DFT results

| crystal | symmetry | system | functional | remark | result | experimental value |
|---|---|---|---|---|---|---|
| BaMg6Al2 | P4/mmm | - | DFT (PBEsol) | without LO-TO splitting | highest zone-center phonon frequency 295 cm⁻¹ | - |
| CrLaO3 | R-3c, #167 | - | HSE06 hybrid DFT | not the ground state | largest spin moment on one atom 2.412 μB | CrLaO3 (Pnma): ordered moment 2.45 μB (for Cr, 4.2 K) |
| Mg2SiO4 | P-3m1, #164 | +2.4% [1-100] uniaxial strain, lateral dimensions fixed | r2SCAN meta-GGA | - | energy relative to the unstrained cell 3.236 meV/atom; uniaxial stress, positive in tension 3.976 GPa | - |
| ordered Sc0.375In0.375Al0.25N | P2/m, #10 | -1% [010] uniaxial strain | r2SCAN meta-GGA | - | static dielectric constant 51.9 | - |
| HfZrTiTe6 | P312 | - | HSE06+D3(BJ) | - | density of states within about 0.2 eV of the Fermi level 0.245 states/eV per atom; shear modulus (Hill average) 30.84 GPa; Young's modulus (Hill average) 72.79 GPa; elastic constant C11 87.19 GPa; elastic constant C12 14.77 GPa; elastic constant C13 16.96 GPa | - |
| ZrSnCl6 | R-3, #148 | - | SOGGA | doubtful | hole mass (harmonic mean over directions) 1.433 m_e | - |
| LiInCaS3 | C2/m, #12 | - | DFT (PBEsol) | - | mean electron effective mass 0.84 electron masses | - |
| AlHgRbF6 | P312, #149 | - | r2SCAN meta-GGA | - | calculated band gap 3.86 eV | - |
| SnInPd | F-43m, #216 | - | DFT-LDA | without LO-TO splitting | highest zone-center phonon frequency 154 cm⁻¹ | - |
| CaMg2P2 | P-3m1 | - | r2SCAN meta-GGA | - | density 2.324 g/cm³; mean distance to the nearest neighbour 2.651 Å; lattice constant a 4.228 Å; lattice constant c 6.952 Å; mean distance from P to its 7 nearest neighbours 2.767 Å | - |
| BiNaF4 | I41/amd, #141 | at the lattice parameters of AgBiF4 | HSE06 hybrid DFT | without LO-TO splitting | highest zone-center phonon frequency 416 cm⁻¹ | - |
| In3N2As | P3m1, #156 | - | HSE06 hybrid DFT | - | density of states within about 0.2 eV of the Fermi level 0.089 states/eV per atom | - |
| ordered GaP0.4As0.4Sb0.2 | I-4m2, #119 | - | DFT (PBEsol) | - | hole mass (harmonic mean over directions) 0.101 m_e; shear modulus (Hill average) 43.04 GPa; Young's modulus (Hill average) 107.2 GPa; elastic constant C11 136.5 GPa; elastic constant C12 24.39 GPa | - |
| Cu2SiTe3 | Imm2, #44 | - | DFT (PBEsol) | - | density of states within about 0.2 eV of the Fermi level 0.143 states/eV per atom | - |
| ordered In0.2Ga0.4Al0.4As | Imm2, #44 | - | rSCAN | doubtful: it includes the strain energy of another functional's geometry | formation energy -0.51 eV per atom | - |
| delta′-Ti2N | - | +2% biaxial strain parallel to (001), zero out-of-plane strain | DFT (PBEsol) | - | density of states within about 0.2 eV of the Fermi level 0.446 states/eV per atom; energy relative to the unstrained cell 15.59 meV/atom; mean in-plane stress, positive in tension 9.581 GPa | - |
| PbZrZnO5 | P-1, #2 | - | DFT (PBEsol) | doubtful | static dielectric constant 34.2 | - |
| AgCs2GaF6 | P-3m1 | - | PET-MAD-S 1.6 (machine-learned potential) | - | lowest optical phonon at the zone centre (negative if imaginary) 48.37 cm⁻¹ | - |
| Al2Pt2LaMg | P-3m1, #164 | - | r2SCAN+rVV10 | - | density of states within about 0.2 eV of the Fermi level 0.558 states/eV per atom | - |
| ordered In0.5Al0.5Sb | P4/mmm, #123 | - | HSE06 hybrid DFT | doubtful | mean Fermi velocity 10.31 10⁵ m/s | - |
| ordered Sn0.5Si2Ge1.5C | Imm2, #44 | - | DFT (PBEsol) | - | volume 17.1 Å³ per atom | - |
| CoRuSc4 | I422, #97 | - | HSE06 hybrid DFT | - | calculated band gap 0.00 eV | - |
| CIn4Cl6O | R3m | - | rVV10 | - | lowest optical phonon at the zone centre (negative if imaginary) -60.35 cm⁻¹ | - |
| ordered Sr0.5Ca0.5AgCuSi2 | C222, #21 | - | DFT-LDA | - | density of states within about 0.2 eV of the Fermi level 0.302 states/eV per atom | - |
| 2H-SnS2 | - | - | rev-vdW-DF2 | - | calculated band gap 1.15 eV | band gap 2.2 eV (n-type) |
| In2ScLaO6 | R-3, #148 | - | HSE06 hybrid DFT | - | volume 15.0 Å³ per atom | - |
| Zr2Cd3 | P4/nmm | - | r2SCAN meta-GGA | - | lowest optical phonon at the zone centre (negative if imaginary) 41.65 cm⁻¹ | - |
| TiRhCu2Al8 | P422 | - | r2SCAN meta-GGA | - | resistivity at 300 K 48.5 μΩ cm | - |
| ordered Hg0.5Zn0.5S | Pna21, #33 | ε_biax = -1% in the (001) plane | r2SCAN meta-GGA | without LO-TO splitting | highest zone-center phonon frequency 328 cm⁻¹ | - |
| ordered CaZnGe0.5Sn0.5 | P-6m2, #187 | - | PET-OMat-S (machine-learned potential) | - | elastic constant C44 34.06 GPa; Poisson's ratio (Hill average) 0.188; longitudinal speed of sound in a polycrystal 4.397 km/s; transverse speed of sound in a polycrystal 2.727 km/s; elastic Debye temperature 313.1 K | - |
| Al3AgY3Ge2 | P-62m, #189 | - | HSE03 | - | calculated band gap 0.00 eV | - |
| Rh4Cu3Ge2 | P-3m1, #164 | - | DFT (PBEsol) | - | volume 12.9 Å³ per atom | - |